Computed values

[Meep, on r²SCAN] Ag6ZnIn2 (P42/mnm): wire-grid PER at 248 nm = 11.0 dB, optical transmission through the wire-grid polarizer (WGP) at 248 nm = 36 %
[Meep, on r²SCAN+rVV10] Lu7Pd2Te2 (Imm2): wire-grid PER at 248 nm = 31.3 dB, optical transmission through the wire-grid polarizer (WGP) at 248 nm = 44 %
[Meep, on r²SCAN+rVV10] ordered HgTe0.75S0.25 (Pmn21): wire-grid PER at 248 nm = 22.0 dB, optical transmission through the wire-grid polarizer (WGP) at 248 nm = 49 %
[Meep, on r²SCAN] NiVTe2 (Pmna): wire-grid PER at 248 nm = 29.3 dB, optical transmission through the wire-grid polarizer (WGP) at 248 nm = 44 %
[Meep, on r²SCAN with the gap of HSE06] MgV2O6 (P-1): wire-grid PER at 248 nm = 21.9 dB, optical transmission through the wire-grid polarizer (WGP) at 248 nm = 47 %
[Meep, on r²SCAN] Ti4CO (I41md): wire-grid PER at 248 nm = 27.0 dB, optical transmission through the wire-grid polarizer (WGP) at 248 nm = 47 %
[Meep, on r²SCAN] Ti4CN3 (I4/mmm), gap: HSE06, wavelength: 248, period: 100, width: 30, height: 150: wire-grid PER at 248 nm = 44.0 dB, optical transmission through the wire-grid polarizer (WGP) at 248 nm = 41 %
[Meep, on r²SCAN with the gap of HSE06] ilmenite-type MnSnO3 (R-3): wire-grid PER at 248 nm = 6.0 dB, optical transmission through the wire-grid polarizer (WGP) at 248 nm = 78 %